Formula	Space group	Case	Method	Remark	Result
InGaZnO$_4$ in the amorphous phase	-	In atom (bonded to 5 O; to 6 O without the defect; 2.87 Å from the defect) at an O vacancy (charge +2; the missing O was bonded to 3 In and 1 Ga; nearest metals In at 2.2 Å, Ga at 2.2 Å, In at 2.4 Å, In at 2.9 Å and Zn at 3.5 Å)	r²SCAN	not checked against measurements; a learned potential made the glass; without the cell's charged background, about 0.2 eV higher per unit of positive charge; with the core hole its sign may differ	In 1s binding energy shift without final-state effects, relative to the In average in the defect-free film 0.47 eV; initial-state In 1s core-level binding energy shift relative to the same atom in the defect-free structure 0.12 eV
amorphous SiO2 with 4.1 F per nm²	-	C atom (bonded to H and 2 C; one of 3 alike) of intact adsorbed pyridine, coverage 0.69 per nm²	r2SCAN+rVV10	one small patch, and a learned potential made the glass; the surface is metastable, as it has a lower form	internuclear distance of the carbon-hydrogen bond 1.08 Å; minimum C–C bond length 1.38 Å; maximum C–C bond length 1.39 Å; vertical position with respect to the top non-H surface atom prior to adsorption 2.5 Å
baddeleyite-type hafnium oxide	-	Tc incorporated on the Hf sublattice, μ_tot(q = +3) = 0 μB, μ_tot(q = +2) = 1 μB	HSE	the host also self-traps holes; such energies were too low in their lab check	E$_{abs}$ for hole photoemission to the valence band from q = +3 (vertical) 1.34 eV
the reaction acac* + NH3* → Hacac* + NH2* on Mo(110)	-	Hacac: acetylacetone (enol), acac: acetylacetonate	harmonic transition-state theory on rev-vdW-DF2	this method missed its lab check on barriers; the barrier may be too low, as DFT didn't follow the whole path	log10 of the forward rate constant in s⁻¹ at 200 °C, per site at unit coverages 1.4; log10 of the forward rate constant in s⁻¹ at 300 °C, per site at unit coverages 3.1; log10 of the forward rate constant in s⁻¹ at 400 °C, per site at unit coverages 4.4; base-10 logarithm of the per-site reverse rate constant in s⁻¹ at 300 °C and unit coverages 7.8
Si(100)-(2×1), with one H on each dimer atom	-	band of the bend of SiH bonded to three Si (2 modes per cell) at the reacting site after the step Si-H* + MoO2Cl2 → Si-MoO2Cl* + HCl, 1.2 nm² cell	GGA-PBEsol	the product may have lower forms	intensity-weighted ⟨ν̃_harm⟩ 581 cm^-1
Ru	P6$_3$/mmc	Cu_Ru at the (10$\bar{1}$1) CTB	RPBE on r2SCAN geometries	not checked against measurements	segregation energy at the smaller site in the fault plane (negative = bound) -0.353 eV
IrF$_6$(g) + 3 CH$_3$CH(CH$_3$)OH(g) → Ir(s) + 3 CH$_3$C(CH$_2$)OH(g) + 6 HF(g)	-	-	ωB97M(2) with measured sublimation enthalpies	the same calculation in ωB97M-V missed its lab check	reaction enthalpy at 298 K -3.63 eV
F-terminated amorphous Al$_2$O$_3$ (7.2 F nm⁻²)	-	MoOCl4 adsorbed, 1.11 nm² cell	transition-state theory on r2SCAN+rVV10	not checked against measurements; includes a rearrangement of the surface; one patch of a glass that a learned potential made; the slab has a lower form	Arrhenius parameter E$_a$ of molecular desorption at 250 °C 1.15 eV; log10 of the frequency factor for molecular desorption in s⁻¹ at 250 °C 17.2; log10 of the molecular desorption rate constant in s⁻¹ at 150 °C 3.5; log10 of the molecular desorption rate constant in s⁻¹ at 250 °C 6.2; log10 of the molecular desorption rate constant in s⁻¹ at 350 °C 7.9; log10 of the molecular desorption rate constant in s⁻¹ at 450 °C 9.2